Computed values

The (100) facet of Al₅PAsSb₃ [Imm2] (slab thickness = 8.4 Å) was studied in SG4, where its ionization energy equals 4.70 eV.

A freestanding sheet of Cu₂MoSe₄ [P4̄2m] (layer count 2) was studied in optPBE-vdW, where its ionization energy equals 5.40 eV.

Within HSE06, the (010) facet of BeHgS₂ [Pmn2₁] (slab thickness = 7.6 Å) is found to have an ionization energy of 5.96 eV.

Within r2SCAN+D3(BJ), the (010) facet of CdTe [Pbca] (slab thickness = 18.4 Å) is found to have an ionization energy of 5.60 eV. Measurements on CdTe (phase not stated) find an ionisation energy of 5.78 eV (p-type, quoted as hole affinity).

The (110) surface of Fr2KAlCl6 [Fm-3m] (7.5 Å film) was studied in r²SCAN, where its ionization energy equals 6.47 eV.

Within HSE06+D3(BJ), a freestanding sheet of HBiSe₂O₆ [Cmc2₁] (layer count 3) (remark: doubtful) is found to have an ionization energy of 5.93 eV.

The (100) facet of orthorhombic TlO₄Cl (slab thickness = 9.3 Å) was studied in LDA, where its ionization energy equals 7.36 eV.

The (010) surface of MgAgInSe3 [Cm] (6.4 Å film) was studied in TASK, where its ionization energy equals 5.63 eV.